DFT results

With r2SCAN+rVV10, we obtain for the reaction B-N + H2S → B-SH + H-N of one molecule with one B-N bond in amorphous sp² network of BN (in the product state for one representative 1.46 Å B–N bond, attacked B initially coordinated by 3 N, leaving N by 3 B at 121° and 129° to that bond) (remark: the glass is a bond-switching model) a B–N distance for the scissile bond (attacked to departing atom) of 2.50 Å, a distance of the molecule's sulfur atom from the attacked boron atom of 1.80 Å, a r(S_mol···H_transferred) of 2.58 Å and a distance between the leaving N and the transferred H of 1.01 Å.